Simulation summary

Within r2SCAN meta-GGA, N₃Sc₂Zr in P-3m1, #164 is found to have a bulk modulus B0 of 229 GPa.
Fe₂Ge₂La in I4/mmm, #139 was studied in r2SCAN meta-GGA, where its E_f equals -0.44 eV atom⁻¹.
Within r2SCAN meta-GGA, CaSi7P10 in P1 is found to have a mean atomic volume of 20.2 Å³/atom.
Within r2SCAN meta-GGA, GeRhTi(210) in Pnma, #62 is found to have a vacuum work function of 4.60 eV.
Within r2SCAN meta-GGA, the (112) surface of HfCu2 in I4/mmm is found to have a vacuum work function of 3.48 eV.
RbSc₃Se₄ in P6₃/mmc, #194 was studied in r2SCAN+rVV10, where its Wulff shape elongation equals 1, its Wulff shape flatness equals 1.27, its area fraction of the dominant facet family in the Wulff shape equals 32 %, its mean surface energy of the equilibrium morphology equals 0.72 J m-2, its formation energy of a 5 nm nanoparticle equals -1.712 eV atom⁻¹ and its sphericity (Wulff construction) equals 0.92.
InSiTe₃(0001) in R-3, #148 was studied in HSE06, as a correction to r2SCAN+rVV10, where its E_vac − E_VBM (HSE06) equals 5.49 eV and its EA (HSE06, most stable surface) equals 4.31 eV.
Co₂Ge₂Tb in I4/mmm, #139 was studied in r2SCAN meta-GGA (remark: 4f moments left out), where its magnetic moment equals 0.00 μB per atom.
Within r2SCAN+U, perovskite GaLuO₃ in Pnma, #62 is found to have a ρ_calc of 9.12 g/cm3 and an energy relative to the most stable decomposition products of 35 meV/atom. In experiments on GaLuO3 (phase not stated), the density is 8.8 g/cm³.
Within optB86b-vdW, thorium nitride fluoride (ThNF) in R-3m, #166 is found to have an E_f of -2.99 eV atom⁻¹.
CaO₁₆Pb₁₅ in Cm, #8 was studied in HSE06+D3, where its magnetic moment equals 0.00 μB per atom.
Bi3CuNb12O36 in P1 was studied in r2SCAN meta-GGA, where its bulk modulus B0 equals 83 GPa.
Within r2SCAN meta-GGA, CaF₆Pd(01-12) in R-3, #148 is found to have an E_surf of 0.36 J m-2.
Within DFT (PBEsol), ordered Hf₀.₂₅Zr₀.₇₅N in R-3m, #166 is found to have a bulk modulus B0 of 273 GPa.
L21 CuRh₂Sn was studied in r2SCAN meta-GGA, where its E_f equals -0.36 eV atom⁻¹.
GeC₆P₂H₁₈Cl₄ in P2₁/c, #14 was studied in r2SCAN+rVV10, where its bulk modulus B0 equals 13 GPa.